DFT results

Compound & Case & Method & Remark & f_res,min from the phonon scattering phase shifts, sharp or broad resonance [THz] \\
\hline
B1 MgO & Ni substitutional on Mg, in the q = +2 charge state & PBEsol (partly with r2SCAN force constants) + T-matrix & not checked against measurements; the defect's scattering is probably a little low; a charged defect's resonance can depend on the cell's size & 12 \\
zincblende SiC & Sn substitutional on Si, charge-neutral & r2SCAN + T-matrix & not checked against measurements & 4.8 \\
diamond (C) & C vacancy, in the q = +2 charge state & HSE06 (partly with r2SCAN force constants) + T-matrix & not checked against measurements; from a small supercell, whose images affect the defect strongly; a lower structure may have been missed; this charge state may not be the stable one & 15 \\